Calculated properties

Calculations on the (001) facet of BiFeO (space group P2/c) (outermost layer O, subsurface Fe) with r2SCAN+rVV10 yield a surface formation energy of 0.64 J m-2.
With r²SCAN, we obtain for the (-111) facet of CaCO3 (space group P-1) (outermost layer 2 O, subsurface O) a surface formation energy of 0.45 J m-2. In experiments on CaCO3 (R-3c), the surface energy is 0.23 J/m² (single crystal, solid-vapour).